Calculated properties

We ran r²SCAN ΔSCF on a pair made of a H interstitial defect and an As-on-B antisite defect in c-BAs (charge +1, atom: As with 1 H at 1.53 Å, 3 B at 2.05 Å and 1 As at 2.57 Å, bonded to the defect's own As) (remark: such values missed their lab check; one k-point can split like atoms by about 0.3 eV) and found that its As 3d core-level shift (CLS) referenced to the ideal bulk crystal is 0.21 eV, its initial-state As 3d binding-energy shift with respect to the pristine crystal is 0.32 eV and its final-state term of the As 3d CLS (referenced to the defect-free bulk) is -0.11 eV.
When Re on Ga's site in CuAu-I ordered InGaAs2 [P-4m2] (In and Ga in alternate (001) planes (the real alloy is mostly random), charge 0, atom: As with 1 Re at 2.40 Å, 1 Ga at 2.51 Å and 2 In at 2.65 Å, 2.4 Å from the defect) is calculated with HSE06 ΔSCF on r²SCAN geometries (remark: such values missed their lab check; one k-point can split like atoms by about 0.3 eV), the As 3d core-level shift (CLS) referenced to the ideal bulk crystal is -0.07 eV.
When a pair made of Mg at the Ga position and B at the Ga position in zinc-blende GaAs [F-43m, #216] (charge -1, atom: As with 1 B at 2.13 Å, 2 Ga at 2.46 Å and 1 Mg at 2.56 Å, 2.1 Å from the defect) is calculated with r²SCAN ΔSCF (remark: such values missed their lab check; one k-point can split like atoms by about 0.3 eV), the As 3d core-level shift (CLS) referenced to the ideal bulk crystal is -0.44 eV, the initial-state As 3d binding-energy shift with respect to the pristine crystal is -0.52 eV and the final-state term of the As 3d CLS (referenced to the defect-free bulk) is 0.08 eV.
When a pair made of As at the Ge position and As at the Ge position in rutile GeO<sub>2</sub> (charge 0, atom: As with 6 O at 1.94 to 2.14 Å, part of the defect) is calculated with HSE06 ΔSCF on r²SCAN geometries (remark: such values missed their lab check), the As 3d core-level shift with respect to As_Ge in the +1 charge state is -2.47 eV.
When an As atom (bonded to 1 Al at 2.50 Å, 1 Ga at 2.53 Å, 1 As at 2.54 Å and 1 In at 2.73 Å; 0.0 Å from the defect's centre; 1.1 Å into the In0.5Ga0.5As from the interface) at an As dangling bond (backed by one Al, one Ga and one In) (charge +1; 1.1 Å into the In0.5Ga0.5As from the interface) in a stack of Al<sub>2</sub>O<sub>3</sub> film on the As-terminated In<sub>0.5</sub>Ga<sub>0.5</sub>As(001) substrate is calculated with HSE06 ΔSCF (remark: atoms' shifts narrowly missed their lab check; one small model of the interface; the alloy is an ordered stand-in), the As 3d BE shift vs. the same atom without the defect is 0.42 eV.